Calculated properties

## orthorhombic ordered Cd0.5Zn0.5O in No. 65, neutral fluorine interstitial, 32-atom cell
HSE06 results
computed largest energy gap near the Fermi level: 1.756 eV
computed occupied-unoccupied gap: 0.000 eV

## Cs3RbAg2Bi2 in Pm, K substituting for Cs (site 1 of 3), 5.56% K
LDA results
computed largest energy gap near the Fermi level: 0.542 eV
computed occupied-unoccupied gap: 0.542 eV